Simulation summary

P incorporated on the Se sublattice (P_Se) in ordered SnS1.5Se0.5 (P3m1) (1 out of 4) was studied in r2SCAN+D3(BJ), where its lattice constant a equals 3.671 Å, its lattice constant c equals 12.16 Å, its mean distance from the doped site to its 3 nearest neighbours equals 2.610 Å and its change in volume per atom equals -0.700 %.

Within PBEsol, Sb incorporated on the P sublattice (Sb_P) (site 1 of 2) in ordered AlP0.8As0.2 (I-4m2) (1 out of 12) is found to have a lattice constant a of 3.932 Å, a lattice constant c of 27.79 Å, a mean distance from the doped site to its 4 nearest neighbours of 2.591 Å and a change in volume per atom of 2.342 %.

Within PET-MAD-S 1.6+D3(BJ) (machine-learned potential), BiSbSeTe2 (C2/m) (remark: without LO-TO splitting) is found to have a top optical phonon of 173 cm⁻¹.

Within PBE, ScCu3In2O6 (C2/m) is found to have a mean electron mass of 0.62 electron masses.

Th4As3PTe4 (I-42m) was studied in r2SCAN, where its energy of formation equals -1.36 eV per atom.

Within PBE, Nb substituting for Ta in Ta2Si (Ibam) (under -1% of biaxial strain in the (100) plane, 6.25% Nb) is found to have a density of states within about 0.4 eV of the Fermi level of 0.581 states/eV per atom.

TiHfCN (P4/mmm) was studied in PET-OMat-S (machine-learned potential), where its energy of formation equals -1.39 eV per atom.

Within PBEsol, a neutral La vacancy in MgLa2Ni2 (P4/mbm) (30-atom cell, from the pure elements) (remark: doubtful) is found to have a defect formation energy of 3.22 eV.

A sheet of 2H-SnS2 (P-3m1) (5 layers) was studied in revPBE+D3(BJ), where its electron affinity equals 5.09 eV. When SnS2 (P-3m1) is measured, the electron affinity is 4.16 eV (single crystal, 300 K, slight surface contamination, possible band bending, XPS and IPES).

Within MACE-MPA-0 (machine-learned potential), Cu4SeSO10 (Cm) is found to have a bulk modulus of 62 GPa.

Within PBE, the (11-20) facet of Ge2SiC (R3m) (8.8 Å thick film) (remark: doubtful: it includes the strain energy of another functional's geometry) is found to have a surface energy of 0.78 J/m².

The (110) facet of galena (lead monosulfide) (8.5 Å thick film) was studied in rSCAN, where its ionization potential equals 4.92 eV. Experimentally, PbS (Fm-3m) has an ionisation energy of 5 eV (photoemission threshold).

The (001) facet of C49 hafnium disilicide (9.1 Å thick film) was studied in r2SCAN (remark: doubtful), where its density of states within about 0.2 eV of the Fermi level equals 0.269 states/eV per atom.

titanium(II) selenide (Pnma) was studied in PBE, where its energy of formation equals -1.12 eV per atom. Experimentally, TiSe (phase not stated) has a formation enthalpy of -222 kJ/mol (298.15 K, provisional value, uncertainty 42 kJ/mol, phase homogeneity range uncertain, calorimetry).

A neutral Ti vacancy in BaTiO3 (Pm) (30-atom cell) was studied in PBEsol, where its net spin moment of the cell equals 4 μB and its largest spin moment on one atom equals 0.370 μB.

Within revTPSS, the (11-20) facet of A-type yttrium sesquioxide (P-3m1) (7.3 Å thick film) (remark: doubtful: it includes the strain energy of another functional's geometry) is found to have a surface energy of 1.49 J/m². Experimentally, Y2O3 (cubic, Ia-3) has a mean surface energy of 1.66 J/m² (surface enthalpy).